Computed values

NiCu6Ge (P-6m2) / SevenNet-l3i5 (machine-learned potential) / lowest zone-center optical phonon frequency (negative if imaginary) 88.53 cm⁻¹
C50H60N4S2 (P-1) / PET-OMat-S+D3(BJ) (machine-learned potential) / lowest zone-center optical phonon frequency (negative if imaginary) 23.66 cm⁻¹
Y2CS (R-3m) / PET-MAD-S 1.6 (machine-learned potential) / lowest zone-center optical phonon frequency (negative if imaginary) 142.2 cm⁻¹
Pd8Zn2Pb (C2/m) / PET-OMat-S (machine-learned potential) / lowest zone-center optical phonon frequency (negative if imaginary) 68.12 cm⁻¹
C4H10F4GeS2 (P2_1/c), external pressure of 6 GPa / SevenNet-0+D3(BJ) (machine-learned potential) / lowest zone-center optical phonon frequency (negative if imaginary) 26.10 cm⁻¹
SrMgSCl2 (P2/m) / rVV10 / lowest zone-center optical phonon frequency (negative if imaginary) 58.23 cm⁻¹
HfTiCu (P4/nmm) / PET-MAD-S 1.6 (machine-learned potential) / lowest zone-center optical phonon frequency (negative if imaginary) 83.53 cm⁻¹
YInCO (P63mc) / PBEsol / lowest zone-center optical phonon frequency (negative if imaginary) 55.90 cm⁻¹ / optical absorption threshold at 10 per micron 2.741 eV / reflectance at 589 nm 29.36 % / refractive index n (λ = 589 nm) 3.357 / extinction coefficient at 589 nm 0.157 / refractive index n (λ = 193 nm) 2.205